DFT results

Within HSE, CaLu$_2$O$_4$ (space group Fd$\bar{3}$m) is found to have a magnetic moment of 0.00 μ_B/atom.
Within r²SCAN, WAlSi (space group P3212) is found to have a theoretical density of 9.34 g/cm^3, an E$_{compound}$ − E$_{competing}$ phases of 0 meV per atom, a cohesive energy (E$_{coh}$) of 5.66 eV per atom and a DOS at the Fermi level of 0.49 per eV per atom.
Within r²SCAN+rVV10, BiRuO$_5$ (space group P1) is found to have a theoretical density of 5.87 g/cm^3, an E$_{compound}$ − E$_{competing}$ phases of 159 meV per atom and a cohesive energy (E$_{coh}$) of 4.28 eV per atom.
Ca4PdO6 (space group R-3c) (temperature: 300, mass of: Ca, mass: 137.3) was studied in Boltzmann equation in r²SCAN, with Ca's mass set to 137.3, where its average lattice thermal conductivity at 300 K (BTE, r2SCAN) with the atomic mass of one element changed equals 2.93 W m⁻¹ K⁻¹, its r2SCAN Boltzmann-transport lattice thermal conductivity κ$_l$ along the best-conducting direction at 300 K after mass substitution on one element equals 3.72 W m⁻¹ K⁻¹, its smallest principal component of the lattice thermal conductivity tensor at 300 K from the Boltzmann transport equation with r²SCAN and a modified mass for one element equals 2.54 W m⁻¹ K⁻¹, its κ$_L$,max/κ$_L$,min at 300 K (r²SCAN, BTE, mass of one element modified) equals 1.47, its direction-averaged κ$_L$ at 300 K without isotope scattering (r2SCAN phonon BTE, modified atomic mass for one element) equals 2.96 W m⁻¹ K⁻¹ and its mean relative phonon linewidth at 300 K (BTE, r2SCAN, one element's mass changed) equals 2.54 %.
FeCo3Ge (space group R-3m) was studied in r²SCAN, where its calculated energy gap equals 0.00 eV.
orthorhombic InS (space group Pnnm) was studied in Boltzmann equation in r²SCAN+rVV10, where its proportion of κ$_L$ due to wave-like phonon tunnelling at 300 K (Boltzmann equation, r2SCAN) equals 1.69 %, its κ$_{ph}$ anisotropy ratio (max/min, 300 K, r2SCAN-BTE) equals 2.36, its 300 K lattice thermal conductivity (LTC) in the lowest-κ direction from r2SCAN Boltzmann transport calculations equals 3.57 W m⁻¹ K⁻¹, its ⟨Γ/ω⟩ (phonon BTE, r2SCAN, 300 K) equals 1.90 %, its κ$_l$,avg (300 K, phonon BTE, r2SCAN) equals 5.94 W m⁻¹ K⁻¹ and its r²SCAN+rVV10 κ$_l$,avg at T = 300 K and grain size d = 20 nm equals 1.8 W m⁻¹ K⁻¹.
Sr$_{10}$Bi$_4$O$_3$ (space group I4/mmm) was studied in r²SCAN+rVV10, where its bulk elastic modulus equals 40 GPa.
Within r²SCAN+rVV10, K2Cu3US5 (space group Cmcm) is found to have a difference in %R between polarizations (λ = 633 nm) of 14 points.
Within PBE0, Na$_2$TiNbSi$_2$O$_8$(PO$_4$) (space group Cc) is found to have a magnetic moment of 0.00 μ_B/atom.
Zn$_2$Sn$_2$SbP$_3$ (space group C2) was studied in r²SCAN (remark: without LO-TO splitting), where its highest Γ-point phonon frequency equals 334 cm^-1.
Within r²SCAN+rVV10, CaGd$_2$Te$_4$ (space group P2/m) is found to have a V/N of 34.7 Å^3/atom.
BaSrMgWO$_6$ (space group F$\bar{4}$3m) was studied in HSE, where its calculated energy gap equals 4.33 eV.